LDA gives a 2D sheet of Ta2NiS4 (P-3m1) (thickness of 2 layers) a magnetic moment per atom of 0.00 μB per atom.
r²SCAN+rVV10 gives MgCuAs (P3m1) (remark: doubtful: the average over energy may be far from the value at the Fermi level itself, and can even change the other way) an average DOS within approximately ±0.4 eV of the Fermi level of 0.130 states/eV per atom.
HISS gives a Nb3W2Mo2(10-11) slab (R-3m) (film 7.7 angstroms in thickness) (remark: doubtful: it includes the strain energy of another functional's geometry) a surface formation energy of 3.71 J m⁻².
HISS+SOC gives a 2D sheet of MoO2Cl2 (Pmc2_1) (thickness of 2 layers) a calculated minimum vertical band gap of 3.730 eV.
optB88-vdW gives a TaSn(001) slab (P2_13) (film 13.5 angstroms in thickness) a surface formation energy of 1.23 J m⁻².
r²SCAN predicts that Ti3HfCN3 (Pm-3m) has a cell parameter a of 4.343 Å.
GGA-PBEsol predicts that a neutral Ge vacancy defect in V6SnGe (Pm-3) (32-atom supercell, elemental reference states) has a defect formation energy of 5.24 eV.
HSE06 gives a Zr2InAl(100) slab (I-4m2) (film 4.1 angstroms in thickness) a calculated band-gap energy of 0.00 eV.
optB88-vdW gives the (100) surface of Zr2Nb (P4/nmm) (8.3 Å film) an average DOS within approximately ±0.2 eV of the Fermi level of 1.419 states/eV per atom.
r²SCAN+SOC gives BaSiF6 (R-3m) a calculated minimum vertical band gap of 8.676 eV.
r²SCAN+rVV10 gives Pb substituting for Tl in KTlTe2 (I4/mcm) (1 in 8) (remark: doubtful) a substitution energy of -0.07 eV.
r²SCAN predicts that a CuIn3(010) slab (P2_1/m) (film 3.9 angstroms in thickness) (remark: doubtful) has an average DOS within approximately ±0.2 eV of the Fermi level of 0.847 states/eV per atom.
HSE06 gives a Zn5SeTe4(100) slab (I-4m2) (film 4.2 angstroms in thickness) a calculated minimum vertical band gap of 2.849 eV.
HSE06 gives LuAlSi (Cmcm) an average DOS within approximately ±0.2 eV of the Fermi level of 0.227 states/eV per atom.
HSE06 predicts that Pd20AgAu3 (I4/mmm) (remark: doubtful: it includes the strain energy of another functional's geometry) has a formation energy from the elements of -0.04 eV/atom.
GGA-PBEsol predicts that a B atom occupying a Ge lattice site in GeSiO4 (Cm) (B doping level: 16.7%) has a total magnetization of the cell of 1 μ_B and a maximum local spin moment of 0.234 μ_B.